DFT results

the Hf-W-Cu compound Hf2WCu (P4/mmm) was studied in vdW-DF-C09, where its cell volume per atom equals 17.3 Å³ per atom.
Within PBEsol, calcium magnesium antimonide (CaMg5Sb4) (P-3m1) (remark: doubtful: the gap is so narrow that the bands may be inverted) is found to have a directionally averaged hole effective mass (harmonic mean) of 0.188 m_e.
Within LDA, SrMgBr2 (R-3m) is found to have a calculated lowest direct bandgap of 0.663 eV.
In3GaN2SbP (Cm) was studied in r²SCAN (remark: without LO-TO splitting), where its highest phonon wavenumber at q = 0 (without LO–TO splitting) equals 538 1/cm.